First-principles data

At the r2SCAN ΔSCF on r2SCAN+rVV10 geometries level, an O atom (in C8H24N4O3Ta; bonded to H and O) of the adsorbed product of the step O-Ta(NMe2)4* + O3 → O-Ta(NMe2)3(NMeCH2-OOOH)* (earlier: Ta(NMe2)5 binds at O-H and loses NMe2 as HNMe2) on α-cristobalite SiO<sub>2</sub>(101) surface with 4.9 single silanol groups per nm² (at a coverage of 0.61/nm²) (remark: its lab check passed, but had no case like this; the product may have lower forms; less sure, as electrons probably drifted into a level that the hole pulls down) shows a BE(O 1s) relative to E<sub>vac</sub> of the surface prior to adsorption (single-line experimental calibration) of 539.39 eV, a binding energy offset of the oxygen 1s photoemission peak from the substrate's own peak of 1.41 eV and a final-state component of the O 1s CLS (referenced to the substrate line) of -0.40 eV.
According to HSE06 on r2SCAN geometries, a Zn atom (bonded to 4 O; 3.61 Å from the defect) at interstitial H (charge -1; as H on metal; nearest metals Ga at 1.6 Å, Zn at 1.7 Å, Zn at 2.8 Å, Ga at 3.1 Å and Zn at 3.4 Å) in amorphous oxide of Ga and Zn in the atomic ratio 1:2 (remark: such values missed their lab check; a learned potential made the glass; usually not the lowest form at this charge; includes a lasting rearrangement of the glass) has a ⁶⁷Zn NQCC (C_Q) of -12.9 MHz.